Simulation summary

Task: estimate the DFT-r2SCAN result for Mo (space group P6/mmm).
Answer: density of electronic states g(E) within roughly 0.4 eV on either side of the Fermi level 1.122 states/eV per atom

Task: estimate the DFT-r2SCAN result for Lu2NiIrAl4 (space group C2/m) (2 + 2 superlattice).
Answer: heat of formation -0.81 eV per atom

Q: What does DFT-PBEsol give for ordered Mo0.5W0.5V4 (space group P4/n) ((2,2) superlattice)?
A: The mean atomic volume is 13.5 Å³ per atom.

Q: What does DFT-r2SCAN give for Cs2RuI6 (space group Fm-3m)?
A: The density of electronic states g(E) within roughly 0.4 eV on either side of the Fermi level is 0.571 states/eV per atom, the spin polarization near the Fermi level is -76.98 % and the largest on-site spin moment is 1.415 μ_B.

Task: estimate the DFT-r2SCAN result for alpha-molybdenum monoboride.
Answer: density of electronic states g(E) within roughly 0.4 eV on either side of the Fermi level 0.334 states/eV per atom

Q: What does DFT-r2SCAN give for Sc4Au2ZnAl (space group R-3m)?
A: The heat of formation is -0.65 eV per atom.

Task: estimate the PET-OMat-S (machine-learned potential) result for LaAg2AlIn (space group P4/mmm) (2 + 2 superlattice).
Answer: arithmetic mean of the Voigt and Reuss shear moduli 18.08 GPa, Hill Young's modulus E_H 49.71 GPa, ν_VRH 0.375, longitudinal acoustic velocity (polycrystalline average) 3.585 km/s, aggregate shear-wave velocity V_S 1.604 km/s and Debye temperature Θ_D from the average sound velocity 188.2 K

Q: What does SevenNet-l3i5 (machine-learned potential) give for Mn4Fe (space group I4/m) (remark: doubtful: it relaxed to a cell whose proportions differ from the given one's by over 8%)?
A: The mean atomic volume is 10.8 Å³ per atom.

Task: estimate the MACE-MPA-0 (machine-learned potential) result for MgNbCo2 (space group Fm-3m).
Answer: heat of formation -0.07 eV per atom

Q: What does EV93 give for ordered AlSb0.5As0.5 (space group Cmmm) ((3,3) superlattice)?
A: The median photon energy of the optical transitions is 4.112 eV.

Q: What does PET-OMAD-S (machine-learned potential) give for Mg2Cd4AlGa (space group Amm2) ((1,1) superlattice)?
A: The incompressibility is 53 GPa.

Q: What does DFT-r2SCAN give for copper(III) oxide (space group Fdd2)?
A: The theoretical energy band gap is 0.32 eV.

Task: estimate the r2SCAN+D3(BJ) result for LaAlTeSe (space group Pm) (1 + 1 superlattice) (remark: doubtful: it includes the strain energy of another functional's geometry).
Answer: heat of formation -1.35 eV per atom

Q: What does SevenNet-0 (machine-learned potential) give for Ti2Sb (space group P63/mmc)?
A: The mean atomic volume is 18.4 Å³ per atom.

Task: estimate the rVV10 result for a 2D form of Te2As2S (2L, parallel, top-layer Te over bottom-layer As).
Answer: valence band maximum below the vacuum level 5.08 eV

Task: estimate the DFT-HSE06 result for RuN2 (space group Pnnm).
Answer: density of electronic states g(E) within roughly 0.4 eV on either side of the Fermi level 0.247 states/eV per atom, arithmetic mean of the Voigt and Reuss shear moduli 192.6 GPa, Hill Young's modulus E_H 481.1 GPa, ν_VRH 0.249, longitudinal acoustic velocity (polycrystalline average) 8.429 km/s and aggregate shear-wave velocity V_S 4.872 km/s

Q: What does DFT-PBEsol give for Hf6SnGeN2 (space group Amm2) ((1,1) superlattice)?
A: The heat of formation is -1.16 eV per atom.

Q: What does rev-vdW-DF2 give for Po3AsP (space group P2/m) ((1,1) superlattice)?
A: The mean atomic volume is 29.2 Å³ per atom.

Q: What does GFN1-xTB (tight binding) give for TiSeS (space group Imma) (1 + 1 superlattice) (remark: doubtful: it relaxed to a cell whose proportions differ from the given one's by over 8%)?
A: The mean atomic volume is 19.5 Å³ per atom.

Task: estimate the MACE-MPA-0 (machine-learned potential) result for BaSrCuO3 (space group Pmmn) ((2,2) superlattice).
Answer: arithmetic mean of the Voigt and Reuss shear moduli 46.64 GPa, Hill Young's modulus E_H 119.1 GPa, ν_VRH 0.276, longitudinal acoustic velocity (polycrystalline average) 5.124 km/s, aggregate shear-wave velocity V_S 2.849 km/s and Debye temperature Θ_D from the average sound velocity 373.3 K

Q: What does DFT-PBEsol give for CrNi3 (space group P4/mmm)?
A: The heat of formation is 0.00 eV per atom.

Task: estimate the PET-OMat-S (machine-learned potential) result for Hf2Ta2InGa (space group P2/c) ((2,2) superlattice).
Answer: incompressibility 128 GPa

Task: estimate the DFT-r2SCAN result for ordered Zr0.5Ti0.5Pd2 (space group Cmmm).
Answer: heat of formation -0.71 eV per atom

Q: What does PET-OMat-S (machine-learned potential) give for YSiGe (space group P2/c) ((2,2) superlattice)?
A: The heat of formation is -0.52 eV per atom.

Q: What does DFT-r2SCAN give for Cd2In2BiSbSe2 (space group Pm) ((2,2) superlattice)?
A: The theoretical energy band gap is 0.00 eV.

Q: What does DFT-HSE06 give for PbZnSbF (space group P4/nmm)?
A: The density of electronic states g(E) within roughly 0.4 eV on either side of the Fermi level is 0.105 states/eV per atom.

Task: estimate the DFT-PBEsol result for Cs2Au2TeSe (space group Amm2) ((1,1) superlattice).
Answer: mean atomic volume 38.4 Å³ per atom

Task: estimate the DFT-PBEsol result for SrCu2O2 (space group I41/amd).
Answer: heat of formation -1.41 eV per atom

Task: estimate the DFT-r2SCAN result for Sr3Pb3N2Bi2 (space group P-6m2) ((1,1) superlattice).
Answer: theoretical density 7.910 g/cm3, average distance from each atom to its closest neighbor 2.711 Å, cell parameter a 7.201 Å, lattice constant c 6.220 Å, mean Sr–neighbor distance (2 nearest neighbors) 2.528 Å and mean Pb–neighbor distance (2 nearest neighbors) 2.464 Å

Q: What does BEEF-vdW give for NbCoSi (space group Pnma)?
A: The density of electronic states g(E) within roughly 0.4 eV on either side of the Fermi level is 0.545 states/eV per atom.

Q: What does DFT-r2SCAN give for FeCo2Ni2Pt (space group Amm2) ((1,1) superlattice) (remark: doubtful: it includes the strain energy of another functional's geometry)?
A: The heat of formation is -0.12 eV per atom.

Task: estimate the DFT (LDA) result for VPd2 (space group Immm) (remark: doubtful: it includes the strain energy of another functional's geometry).
Answer: heat of formation -0.30 eV per atom